Computed values

Calculations on orthorhombic PdPt (Imma, #74) with PBE yield a total-energy difference E − E(ordered R-3m) of 4.838 meV per atom.
Calculations on orthorhombic AuPd (Imma, #74) with PBE (remark: doubtful: it includes the strain energy of another functional's geometry) yield a total-energy difference E − E(ordered R-3m) of -8.106 meV per atom.